With DFT-PBEsol, we obtain for the (100) surface plane of SrMg<sub>2</sub>Sn<sub>2</sub> (P4/nmm, No. 129) (9.5 Å slab) a surface energy per unit area of 0.65 J/m².
With DFT-PBEsol, we obtain for the (11-20) surface of Al5P2AsSb2 (R3m) (8.2 Å film) a surface energy per unit area of 0.64 J/m².
Calculations on the (10-11) surface of Pt2Sn5 (R-3m) (7.8 Å film) with DFT-HSE06 (remark: doubtful: it includes the strain energy of another functional's geometry) yield a surface energy per unit area of 0.54 J/m².
Calculations on the (001) surface plane of Nb<sub>3</sub>Ga<sub>2</sub>C (P4<sub>1</sub>32, No. 213) (3.5 Å slab) with DFT-HSE06 (remark: doubtful: it includes the strain energy of another functional's geometry) yield a surface energy per unit area of 2.65 J/m².
With MACE-MPA-0 (machine-learned potential), we obtain for the (001) surface of IrBiO4 (P21/c) (3.7 Å film) a surface energy per unit area of 0.61 J/m².
Calculations on the (100) surface plane of LaAgOSe (P4/nmm, No. 129) (4.1 Å slab) with DFT-HSE06 yield a surface energy per unit area of 0.65 J/m².
With DFT-r2SCAN, we obtain for the (110) surface plane of La<sub>4</sub>AgIn (P4/mmm, No. 123) (8.3 Å slab) a surface energy per unit area of 0.72 J/m².
Calculations on the (10-10) surface plane of TiNi<sub>2</sub> (P6<sub>3</sub>/mmc, No. 194) (12.2 Å slab) with PET-OMat-S (machine-learned potential) yield a surface energy per unit area of 2.17 J/m².
With DFT-HSE06, we obtain for the (001) surface plane of IrIn<sub>2</sub>O<sub>6</sub> (Pnnm, No. 58) (8.7 Å slab) (remark: doubtful: it includes the strain energy of another functional's geometry) a surface energy per unit area of 1.42 J/m².
Calculations on the (110) surface plane of CaRhN (P4/mmm, No. 123) (5.0 Å slab) with DFT-HSE06 (remark: doubtful: it includes the strain energy of another functional's geometry) yield a surface energy per unit area of 0.72 J/m².
With DFT-HSE06, we obtain for the (100) surface of BeZnSn2As4 (I-4) (5.7 Å film) a surface energy per unit area of 0.79 J/m².
With DFT-HSE06, we obtain for the (100) surface plane of Ru<sub>5</sub>Rh (C2/m, No. 12) (4.7 Å slab) (remark: doubtful: it includes the strain energy of another functional's geometry) a surface energy per unit area of 3.09 J/m².
Calculations on the (100) surface plane of CaRh<sub>2</sub>GaSi (P4/nmm, No. 129) (8.2 Å slab) with DFT-PBEsol yield a surface energy per unit area of 1.50 J/m².
With vdW-DF-C09, we obtain for the (100) surface plane of MgPd<sub>5</sub>Zn<sub>2</sub> (I4/mmm, No. 139) (6.1 Å slab) (remark: doubtful: it includes the strain energy of another functional's geometry) a surface energy per unit area of 1.93 J/m².
Calculations on the (001) surface plane of Y<sub>3</sub>Fe<sub>4</sub>Ga<sub>4</sub> (I-43m, No. 217) (7.3 Å slab) with HSE12 (remark: doubtful: it includes the strain energy of another functional's geometry) yield a surface energy per unit area of 1.38 J/m².
With MACE-MPA-0 (machine-learned potential), we obtain for a (010)-oriented surface of orthorhombic Cr1 In2 O8 Te1 (Cmmm) (3.4 Å film) a surface energy per unit area of 0.66 J/m².
Calculations on the (110) surface plane of TaAu<sub>5</sub> (P4/mmm, No. 123) (4.1 Å slab) with DFT-r2SCAN yield a surface energy per unit area of 1.35 J/m².
With DFT (LDA), we obtain for the (100) surface plane of GaAlAs<sub>2</sub> (Imm2, No. 44) (3.7 Å slab) (remark: doubtful: it includes the strain energy of another functional's geometry) a surface energy per unit area of 0.46 J/m².
Calculations on the (11-20) surface plane of InCdTiCl<sub>6</sub> (P312, No. 149) (9.9 Å slab) with DFT-HSE06 yield a surface energy per unit area of 0.12 J/m².
Calculations on the (11-20) surface plane of RbCaCO<sub>3</sub>F (P-6m2, No. 187) (7.7 Å slab) with DFT-HSE06 yield a surface energy per unit area of 0.43 J/m².
Calculations on the (010) surface plane of CaPdGe (P2<sub>1</sub>/c, No. 14) (11.4 Å slab) with r²SCAN+rVV10 yield a surface energy per unit area of 1.30 J/m².
With BEEF-vdW, we obtain for the (010) surface plane of MgZn<sub>3</sub>SeTe<sub>3</sub> (Cm, No. 8) (8.5 Å slab) (remark: doubtful: it includes the strain energy of another functional's geometry) a surface energy per unit area of 0.25 J/m².
Calculations on the (100) surface plane of Ti<sub>4</sub>N<sub>3</sub> (I4/mmm, No. 139) (10.4 Å slab) with N12 (remark: doubtful: it includes the strain energy of another functional's geometry) yield a surface energy per unit area of 1.60 J/m².
Calculations on the (010) surface plane of SrTeO<sub>4</sub> (P2/c, No. 13) (12.1 Å slab) with DFT-PBEsol yield a surface energy per unit area of 0.44 J/m².